Calculated properties

Compound & System & Theory & Remark & Initial-state O 1s core-level shift (CLS) from the mean O binding energy in the defect-free film [eV] & Initial-state O 1s core-level binding energy shift relative to the same atom in the defect-free structure [eV] \\
\hline
InGaZnO$_{4}$ with an amorphous structure & O atom (bonded to 1 In and 2 Ga; 2.85 Å from the defect) at interstitial H (charge -1; as H on metal; nearest metals In at 1.8 Å, In at 2.0 Å, Ga at 3.0 Å, Ga at 3.0 Å and In at 3.1 Å) & r2SCAN & not checked against measurements; a learned potential made the glass; usually not the lowest form at this charge; includes a lasting rearrangement of the glass; without the cell's charged background, about 0.2 eV higher per unit of positive charge; with the core hole its sign may differ & 0.14 & -0.28 \\